Computed values

[r²SCAN] Pt₄Sb (space group Imma): energy width ΔE of the hyperbolic window = 0.00 eV, absorptive part ε2 of the interband dielectric function averaged from 800 to 2500 nm = 46
[r²SCAN] NiPd₃Al₄ (space group P4/mmm): energy width ΔE of the hyperbolic window = 0.00 eV, absorptive part ε2 of the interband dielectric function averaged from 800 to 2500 nm = 5.7
[r²SCAN] BaSrIn (space group Pnma): energy width ΔE of the hyperbolic window = 0.00 eV, absorptive part ε2 of the interband dielectric function averaged from 800 to 2500 nm = 24
[r²SCAN] WNi₉Al₂ (space group P4/mmm): energy width ΔE of the hyperbolic window = 0.00 eV, absorptive part ε2 of the interband dielectric function averaged from 800 to 2500 nm = 56
[r²SCAN] LaMg₄Ir (space group Pmma): energy width ΔE of the hyperbolic window = 0.00 eV, absorptive part ε2 of the interband dielectric function averaged from 800 to 2500 nm = 41
[r²SCAN] ScCu2Zn (space group P63/mmc): energy width ΔE of the hyperbolic window = 0.00 eV, absorptive part ε2 of the interband dielectric function averaged from 800 to 2500 nm = 31
[r²SCAN] Zr₈Mn (space group I4/mmm): energy width ΔE of the hyperbolic window = 0.00 eV, absorptive part ε2 of the interband dielectric function averaged from 800 to 2500 nm = 48
[r²SCAN] Ca₂PdCu₃P₄ (space group P4̄m2): energy width ΔE of the hyperbolic window = 0.00 eV, absorptive part ε2 of the interband dielectric function averaged from 800 to 2500 nm = 29
[r²SCAN] Zn3In2Ga4 (space group Fmmm): energy width ΔE of the hyperbolic window = 0.00 eV, absorptive part ε2 of the interband dielectric function averaged from 800 to 2500 nm = 105
[r²SCAN] Ca₃Cu₈Ga₃ (space group C2/m): energy width ΔE of the hyperbolic window = 0.00 eV, absorptive part ε2 of the interband dielectric function averaged from 800 to 2500 nm = 48
[r²SCAN] Sc₇Rh₂Se₂ (space group Imm2): energy width ΔE of the hyperbolic window = 0.00 eV, absorptive part ε2 of the interband dielectric function averaged from 800 to 2500 nm = 34
[r²SCAN] Zn₅Ga₃ (space group I4̄m2): energy width ΔE of the hyperbolic window = 0.00 eV, absorptive part ε2 of the interband dielectric function averaged from 800 to 2500 nm = 55
[r²SCAN] Ca₄Al₂Sn₅ (space group P2/m): energy width ΔE of the hyperbolic window = 0.00 eV, absorptive part ε2 of the interband dielectric function averaged from 800 to 2500 nm = 27
[r²SCAN] Nb8Pd (space group I4/mmm): energy width ΔE of the hyperbolic window = 0.00 eV, absorptive part ε2 of the interband dielectric function averaged from 800 to 2500 nm = 71
[r2SCAN+rVV10] BaCaNi3 (space group P3m1): energy width ΔE of the hyperbolic window = 0.00 eV, absorptive part ε2 of the interband dielectric function averaged from 800 to 2500 nm = 33
[r²SCAN] Y₂PtAu₃ (space group Pmm2): energy width ΔE of the hyperbolic window = 0.00 eV, absorptive part ε2 of the interband dielectric function averaged from 800 to 2500 nm = 29
[r²SCAN] Mg₄PdPt₂ (space group R3̄m): energy width ΔE of the hyperbolic window = 0.00 eV, absorptive part ε2 of the interband dielectric function averaged from 800 to 2500 nm = 45
[r²SCAN] AuSnAs₂ (space group C2/m): energy width ΔE of the hyperbolic window = 0.00 eV, absorptive part ε2 of the interband dielectric function averaged from 800 to 2500 nm = 30
[r²SCAN] γ''-NbNi3 (space group I4/mmm): energy width ΔE of the hyperbolic window = 0.00 eV, absorptive part ε2 of the interband dielectric function averaged from 800 to 2500 nm = 24
[r²SCAN] La₄NiZn₃ (space group P4/mmm): energy width ΔE of the hyperbolic window = 0.00 eV, absorptive part ε2 of the interband dielectric function averaged from 800 to 2500 nm = 37
[r²SCAN] NiGaSi (space group P4/nmm): energy width ΔE of the hyperbolic window = 0.00 eV, absorptive part ε2 of the interband dielectric function averaged from 800 to 2500 nm = 17
[r²SCAN] Pd₅AuSn₄ (space group Immm): energy width ΔE of the hyperbolic window = 0.00 eV, absorptive part ε2 of the interband dielectric function averaged from 800 to 2500 nm = 39
[r²SCAN] LiBaRh₂As₂ (space group P3̄m1): energy width ΔE of the hyperbolic window = 0.00 eV, absorptive part ε2 of the interband dielectric function averaged from 800 to 2500 nm = 15
[r²SCAN] Mg₂CuGa (space group P2₁/m): energy width ΔE of the hyperbolic window = 0.00 eV, absorptive part ε2 of the interband dielectric function averaged from 800 to 2500 nm = 38